Computed values

With vdW-DF, we obtain for substitutional tin on the antimony site in TaSbO5 (Pm, No. 6) (1 in 4) (remark: doubtful) a net spin moment of the cell of 0.044 μB and a largest spin moment on one atom of 0.007 μB.

Calculations on a neutral antimony vacancy in InGaSbBi (R3m, No. 160) (28-atom cell) with RPBE yield a density of states within about 0.4 eV of the Fermi level of 0.350 states/eV per atom.

Calculations on CoCu (11-20) (R-3m, No. 166) (7.5 Å film) with GGA-PBE yield a work function of 4.39 eV.

With GGA-PBEsol, we obtain for W3MoB8 (P3m1, No. 156) a density of states within about 0.4 eV of the Fermi level of 0.278 states/eV per atom.

With GGA-PBE, we obtain for Y2AlSnSi2 (010) (C2/m, No. 12) (8.3 Å film) (remark: doubtful: it includes the strain energy of another functional's geometry) a surface energy of 0.86 J/m2.

With GGA-PBE, we obtain for TaW3 (110) (Fm-3m, No. 225) (6.7 Å film) a surface energy of 3.32 J/m2.

Calculations on a two-dimensional (2D) nanosheet of Ge2TeSe with revPBE (remark: doubtful: it includes the strain energy of another functional's geometry) yield an energy of mixing from GeTe and GeSe as such sheets of 5.688 meV/atom.

With PET-OMat-S+D3(BJ) (machine-learned potential), we obtain for substitutional silicon on the aluminum site in Cu2GaAlS4 (I-4, No. 82) (1 in 4) a substitution energy of 2.14 eV.

Calculations on the (11-20) facet of rosiaite (PbSb2O6) (10.8 Å film) with GGA-PBE yield a mean distance to the nearest neighbour of 2.036 Å, a distance between the film's outermost nuclei of 10.37 Å and a shortest distance between two atoms of 1.894 Å.

Calculations on Li3PS4 (100) (I-42m, No. 121) (14.0 Å film) with HSE06@PBE yield a computed smallest direct gap of 3.139 eV.

Calculations on HfPtS4 (P2/m, No. 10) with HSE (remark: doubtful: the cell's symmetry or starting geometry may have kept it from a lower structure) yield a computed smallest direct gap of 1.842 eV.

With GGA-PBE, we obtain for Ta2VC3 (010) (Immm, No. 71) (4.4 Å film) a work function of 3.64 eV.

Calculations on neutral interstitial hydrogen in rutile CrO2 (P4_2/mnm, No. 136) (24-atom cell) with r²SCAN yield a density of states within about 0.4 eV of the Fermi level of 0.245 states/eV per atom, a spin polarisation near the Fermi level of 100 %, a net spin moment of the cell of 17 μB and a largest spin moment on one atom of 2.369 μB.

With BLYP, we obtain for a (100) film of NiPt (about 9 Å thick ({111} on the underlying cubic axes)) a work function of 4.93 eV.

Calculations on B2PSb (P3m1, No. 156) with rSCAN yield a computed band gap of 0.51 eV.

Calculations on A15 Nb3Sb with r²SCAN yield a computed band gap of 0.00 eV. In experiments on Nb3Sb (Pm-3n), the band gap is 0 eV (A15, a metal, no gap).